formula & functional & remark & reaction threshold energy from thermochemistry at 0 K [eV] \\
\hline
gas-phase DEA channel BO(OH) + e⁻ → BO + OH⁻ & ωB97M-V//ωB97X-D3(BJ) & not checked against measurements & 4.51 \\
gas-phase dissociative electron attachment e⁻ + Co(NMe2) → Co + NMe2⁻ & ωB97M-V//ωB97X-D3(BJ) & not checked against measurements; a ground state's spin is unsure; spin-contaminated & 1.96 \\
dissociative attachment process e + TaF$_4$Cl → Cl⁻ + TaF$_4$ in the gas phase & PBE0-D3(BJ)//ωB97X-D3(BJ) & not checked against measurements & 0.73 \\
gas-phase DEA pathway of SiCl$_3$(NSi$_2$H$_6$) with SiCl$_3$⁻ as the ionic fragment and NSi$_2$H$_6$ as the neutral fragment & PBE0-D3(BJ)//ωB97X-D3(BJ) & not checked against measurements & 1.95 \\